Bi₂SeTe₂, atomically thin sheet by GGA-PBEsol → electron affinity 4.60 eV
Hf₅CN₄ [R-3m], (0001) in-plane biaxial strain of +3% by PET-OMAD-S (machine-learned potential) → volume 11.9 Å³ per atom
HfZrTi2O8 [I-4] by GGA-PBE → energy of formation -3.25 eV per atom
RbLiTa2O6 [R3], on the lattice of KLiTa2O6 by GGA-PBE → mean distance to the nearest neighbour 2.027 Å, mean distance from the Rb site to its 12 nearest neighbours 2.838 Å